Q: What does r2SCAN+rVV10 give for R3m γ-InSe with 6.25% Cd_In (Cd concentration 1.1×10²¹ cm⁻³) (bulk layered crystal, periodic array of neutral dopants, site beside 3 Se and 1 In (in its layer's lower half, along z), at the undoped r2SCAN+rVV10 lattice, a competing form, moved to the site beside 3 Se and 1 In (in its layer's upper half, along z), site symmetry 3m) (remark: not checked against measurements)?
A: The relative energy ΔE with respect to the lowest-energy configuration of site symmetry 3m is 0.01 eV, the average bond length around Cd is 2.669 Å, the minimum nearest-neighbour distance of Cd is 2.637 Å, the largest distance from Cd to a nearest neighbor is 2.765 Å and the deviation of the cadmium position from the ideal site is 0.04 Å.

Q: What does r2SCAN+rVV10 give for germanium-doped γ-InSe, R3m, with Ge substituting for 2% of the In atoms (3.4×10²⁰ /cm³) (bulk layered crystal, periodic array of neutral dopants, site beside 3 Se and 1 In (in its layer's upper half, along z), at the undoped r2SCAN+rVV10 lattice, a competing form, moved to the site beside 3 Se and 1 In (in its layer's lower half, along z), site symmetry 3m) (remark: not checked against measurements)?
A: The relative energy ΔE with respect to the lowest-energy configuration of site symmetry 3m is 0.00 eV, the average bond length around Ge is 2.619 Å, the minimum nearest-neighbour distance of Ge is 2.543 Å, the largest distance from Ge to a nearest neighbor is 2.848 Å, the deviation of the germanium position from the ideal site is 0.11 Å and the magnetic moment per dopant atom is 0.94 μB.